Simulation summary

Task: estimate the HSE06 ΔSCF result for a Si atom (bonded to 1 O at 1.64 Å and 3 N at 1.71 to 1.77 Å; 2.4 Å into the amorphous Si3N4 from the interface) in a stack of SiO2 on Si3N4 (remark: atoms' shifts narrowly missed their lab check; one small model of the interface; the frozen core made Si's shifts 12% too large in test molecules).
Answer: core-level Si 2p binding-energy shift (relative to the mean line inside the amorphous Si3N4) 0.67 eV

Task: estimate the ωB97X-D3(BJ) result for gaseous Ru(CO)3(PH3)⁻ (doublet, anion of: tricarbonyl(phosphine)ruthenium).
Answer: largest C-Ru-P angle 115 degrees

Q: What does r2SCAN+rVV10 give for the reaction SiH2Cl2(g) + H* → SiH2Cl* + HCl(g) (exchange with a surface group; the two bonds swap partners) at a surface C atom at a step's edge on step-and-terrace 4H-SiC(0001) surface, H-covered, with a step height of one bilayer (A = 2.62 nm² per surface cell) (remark: not checked against measurements)?
A: The activation barrier (from the adsorbed state) is 3.46 eV, the transition-state energy (relative to the separated reactants) is 3.16 eV, the reverse barrier (from the adsorbed products) is 2.13 eV and the overall barrier (largest rise from any state to a later one, desorption included) is 3.46 eV.

Q: What does ωB97M-V//ωB97X-D3(BJ) give for the gas-phase dissociation CuCp(CNMe) → Cu(CNMe) + Cp (CNMe: methyl isocyanide) (remark: not checked against measurements)?
A: The bond dissociation energy at 0 K is 3.73 eV.

Q: What does GGA-PBEsol give for polar orthorhombic (Pca21) HfO2 with Nb on 6.25% of the cation sites and N on 3.12% of the anion sites (stress-free, one quasi-random Hf30Nb2O62N2 cell)?
A: The mean static permittivity (at fixed strain) is 23.6, the static permittivity along the long axis a (at fixed strain) is 20.6, the static permittivity along b (at fixed strain) is 26.1 and the static permittivity along the polar axis c (at fixed strain) is 24.2.

Q: What does transition-state theory with Eckart tunneling on r2SCAN-D4//ωB97X-D3(BJ) give for the silyl-transfer reaction TiF4 + SiHCl3 → Ti(SiCl3)F3 + HF in the gas phase (remark: not checked against measurements)?
A: The log10 of the rate constant in cm³ molecule⁻¹ s⁻¹ (100 °C, high-pressure limit) is -42.2, the log10 of the rate constant in cm³ molecule⁻¹ s⁻¹ (200 °C, high-pressure limit) is -36.3, the log10 of the rate constant in cm³ molecule⁻¹ s⁻¹ (300 °C, high-pressure limit) is -32.4 and the log10 of the rate constant in cm³ molecule⁻¹ s⁻¹ (400 °C, high-pressure limit) is -29.6.

Q: What does RPBE//rev-vdW-DF2 give for H loss from adsorbed C2H5 to give C2H4* and H* on the Al/Ni termination of NiAl(110) after preadsorption of 4.3 CN/nm² (in-plane cell area 0.94 nm²) (remark: the search may have missed a lower arrangement of the layer)?
A: The activation barrier from the adsorbed reactant is 0.85 eV, the reverse activation barrier from the separately adsorbed products is 0.51 eV and the energy of the transition state less that on the clean surface, both relative to the gas is -0.10 eV.

Q: What does ωB97X-D3(BJ) give for gaseous ScI2 (name: scandium diiodide)?
A: The harmonic wavenumber (mode 1 of 4 in ascending order) is 28 cm-1, the harmonic wavenumber (mode 2 of 4 in ascending order) is 31 cm-1, the harmonic wavenumber (mode 3 of 4 in ascending order) is 145 cm-1 and the harmonic wavenumber (mode 4 of 4 in ascending order) is 349 cm-1.